First-principles data

Within MACE-MPA-0 (machine-learned potential), Pb3SnCd2Se6 [No. 164] (remark: without LO-TO splitting) is found to have an ω_max(Γ) of 164 cm^-1.

Within HSE, L12 TiPd3 [No. 221] (remark: without LO-TO splitting) is found to have an ω_max(Γ) of 218 cm^-1.

Within PET-OMat-S (machine-learned potential), CrFeB4 [No. 191] (remark: without LO-TO splitting) is found to have an ω_max(Γ) of 880 cm^-1.

Within PET-OMat-S (machine-learned potential), CoVO4 [Cmmm] (remark: without LO-TO splitting) is found to have an ω_max(Γ) of 689 cm^-1.

InAl4N2As3 [No. 160] was studied in PET-OMat-S (machine-learned potential) (remark: without LO-TO splitting), where its ω_max(Γ) equals 672 cm^-1.

Within MACE-MPA-0 (machine-learned potential), MoAg [No. 166] (remark: without LO-TO splitting) is found to have an ω_max(Γ) of 156 cm^-1.

Within MACE-MPA-0 (machine-learned potential), ordered Hf1.5Ti0.5TaN3 [No. 156] (remark: without LO-TO splitting) is found to have an ω_max(Γ) of 620 cm^-1.

Within GGA-PBEsol, Li3VTe4 [No. 215] (remark: without LO-TO splitting) is found to have an ω_max(Γ) of 380 cm^-1.

A two-dimensional (2D) nanosheet of ScSbSe3 was studied in PET-OMAD-S (machine-learned potential) (remark: without LO-TO splitting), where its ω_max(Γ) equals 272 cm^-1.

Mg2Hf2Mn [I4/mmm] was studied in PET-OMat-S (machine-learned potential) (remark: without LO-TO splitting), where its ω_max(Γ) equals 235 cm^-1.

Ba2Ca2Ag4BiSb3 [No. 8] was studied in PET-MAD-S 1.6 (machine-learned potential) (remark: without LO-TO splitting), where its ω_max(Γ) equals 171 cm^-1.

Within r²SCAN, MnFe5Pt6 [Cmmm] (remark: not the ground state; without LO-TO splitting) is found to have an ω_max(Γ) of 261 cm^-1.

Within GGA-PBEsol, tetragonal CaTiO3 (+0.75% axial strain in the [110] direction) (remark: without LO-TO splitting) is found to have an ω_max(Γ) of 826 cm^-1.

Li8Ge [No. 139] was studied in PET-OMAD-S (machine-learned potential) (remark: without LO-TO splitting), where its ω_max(Γ) equals 386 cm^-1.

Within PET-OMat-S (machine-learned potential), Ta5Cr4 [No. 139] (remark: without LO-TO splitting) is found to have an ω_max(Γ) of 279 cm^-1.

HgCu8 [I4/mmm] was studied in SevenNet-l3i5 (machine-learned potential) (remark: without LO-TO splitting), where its ω_max(Γ) equals 218 cm^-1.

Within SevenNet-0 (machine-learned potential), ordered LaPd2Sn1.5Si0.5 [No. 115] (remark: without LO-TO splitting) is found to have an ω_max(Γ) of 201 cm^-1.

ordered Sn0.25Si0.75O2 [No. 5] (biaxially strained by +3% in the (001) plane) was studied in GGA-PBEsol (remark: without LO-TO splitting), where its ω_max(Γ) equals 1184 cm^-1.

TlPbBr3 [No. 167] was studied in PET-OMAD-S (machine-learned potential) (remark: without LO-TO splitting), where its ω_max(Γ) equals 152 cm^-1.

Within SevenNet-l3i5 (machine-learned potential), Y2AsSb [R-3m] (remark: without LO-TO splitting) is found to have an ω_max(Γ) of 159 cm^-1.

Hg3Sn2Se2Te3 [No. 12] was studied in GGA-PBEsol (remark: without LO-TO splitting), where its ω_max(Γ) equals 135 cm^-1.

Within DFT-LDA, beta-brass (CuZn) (remark: without LO-TO splitting) is found to have an ω_max(Γ) of 234 cm^-1.

Within PET-OMat-S (machine-learned potential), PdCdIn4 [P4/mmm] (remark: without LO-TO splitting) is found to have an ω_max(Γ) of 143 cm^-1.

Within MACE-MPA-0 (machine-learned potential), Zr2AlO [No. 194] (remark: doubtful: it relaxed to a cell whose proportions differ from the given one's by over 8%; without LO-TO splitting) is found to have an ω_max(Γ) of 371 cm^-1.

Within SevenNet-l3i5 (machine-learned potential), TaTe3Se [Ama2] (remark: without LO-TO splitting) is found to have an ω_max(Γ) of 175 cm^-1.

Within PET-OMat-S (machine-learned potential), HfCu4Zn [No. 216] (remark: without LO-TO splitting) is found to have an ω_max(Γ) of 345 cm^-1.

LaMgPS [R-3m] was studied in PET-MAD-S 1.6 (machine-learned potential) (remark: without LO-TO splitting), where its ω_max(Γ) equals 331 cm^-1.

La4BiTe3 [No. 65] was studied in PET-MAD-S 1.6 (machine-learned potential) (remark: without LO-TO splitting), where its ω_max(Γ) equals 132 cm^-1.

Within GGA-PBEsol, CsBaP [No. 216] (remark: without LO-TO splitting) is found to have an ω_max(Γ) of 166 cm^-1.

Within GGA-PBEsol, BeHg2SSe2 [No. 36] (remark: without LO-TO splitting) is found to have an ω_max(Γ) of 533 cm^-1.

Within PET-OMAD-S (machine-learned potential), PbSn2CdTe4 [No. 25] (remark: without LO-TO splitting) is found to have an ω_max(Γ) of 117 cm^-1.

Ba2Ti2SnO8 [No. 12] was studied in GGA-PBEsol (remark: without LO-TO splitting), where its ω_max(Γ) equals 654 cm^-1.